Computed values

ZnSb2O6 (space group No. 136), Al-on-Zn substitution (Al(Zn)), in the growth that favours it most | r2SCAN with HSE06 band edges (remark: further charges may be stable) | E_f(q = 0, E_F = E_VBM) 0.12 eV
TiNbPtAl (space group No. 47) | r2SCAN | V_zz(Pt) 21.2 ×10²¹ V/m² | asymmetry parameter η of the Pt EFG tensor 0.63
K2EuBr4 (space group No. 55) | r2SCAN+U | Curie point 0.34 K | mean-field ordering temperature 0.68 K | Θ_CW 0.68 K | bandwidth of spin-wave excitations 0.11 meV | spin-wave stiffness coefficient 0.18 meV Å² | exchange stiffness constant 0.00 pJ/m
amorphous W64Ta24Cu12 | r2SCAN (remark: a learned potential made the glass) | modulus of elasticity 156.084 GPa
low-temperature monoclinic BaBiO3 (space group No. 14) | HSE06 + spin-orbit coupling | Seebeck coefficient S (undoped, DOS scattering, 300 K) -949 uV/K
PbTiO4 (space group No. 109), conduction-band electrons | HSE06 + spin-orbit coupling | Seebeck coefficient (1e+18 cm⁻³ doping, 300 K) -359 uV/K | Seebeck coefficient (1e+19 cm⁻³ doping, 300 K) -178 uV/K | Seebeck coefficient (1e+20 cm⁻³ doping, 300 K) -89 uV/K | Seebeck coefficient (1e+21 cm⁻³ doping, 300 K) -32 uV/K
LaScAu4In2 (space group No. 166) | r2SCAN | V_zz(La) 0.07 ×10²¹ V/m² | asymmetry parameter η of the La EFG tensor 0.00 | size of the La NMR quadrupolar coupling C_Q 0.341 MHz | highest nuclear quadrupole resonance frequency of lanthanum 0.073 MHz
I41md TaP(001)/Pmc21 ScAlN2(010) [wurtzite (10-10)] interface | r2SCAN+rVV10 with HSE06 band edges (remark: this method failed a lab check: a barrier's change between two metals on one substrate) | n-type Schottky barrier 2.52 eV | p-type Schottky barrier 1.69 eV
amorphous Sb6Te70Se24 | r2SCAN | low-frequency dielectric constant 23.784
dolomite-type MgSn(BO3)2, Al-on-Sn substitution (Al(Sn)), in the growth that favours it most | r2SCAN with HSE06 band edges (remark: further charges may be stable) | E_f(q = 0, E_F = E_VBM) 1.77 eV
MnPd4Au4 (space group I4/mmm), 197Au Mössbauer spectrum | r2SCAN | quadrupole splitting (QS) at the Au site 0.67 mm/s | V_zz(Au) 6.30 ×10²¹ V/m² | asymmetry parameter η of the Au EFG tensor 0.10
LaNi12 (space group No. 139) | r2SCAN + spin-orbit coupling | orbital moment μ_L of La for spins parallel to the c axis -0.011 Bohr magnetons | orbital magnetic moment of lanthanum with spins along the a axis -0.010 Bohr magnetons
Ni3CuO (space group No. 221) | r2SCAN | compression modulus 176 GPa
NbMnGe (space group No. 189) | r2SCAN + spin-orbit coupling | orbital moment μ_L of Mn for spins parallel to the c axis 0.024 Bohr magnetons | m_orb(Nb) for M ∥ [210] -0.006 Bohr magnetons | m_orb(Mn) for M ∥ [210] 0.022 Bohr magnetons
BaTe2 (space group I4/mcm) | r2SCAN+rVV10 and r2SCAN | polaron mass for electrons 0.51 mₑ
Ni14GaGe (space group No. 123) | r2SCAN + spin-orbit coupling | MAE/V 0.14 MJ/m³ | magnetic anisotropy ΔE 0.013 meV per magnetic atom | anisotropy field 0.62 T | hardness parameter κ 0.74 | upper bound on (BH)_max 63 kJ/m³